| Compound | System | Functional | Remark | Segregation energy from its most stable site in bulk Cu (negative if bound) (most stable site) [eV] |
|---|---|---|---|---|
| N at the Σ9 (111)/(-1-15)[1-10] asymmetric tilt grain boundary in fcc Cu | boundary loaded with 1.0 solute atoms per nm² | RPBE | the same calculation in r2SCAN missed its lab check; a lower structure may exist | -0.39 |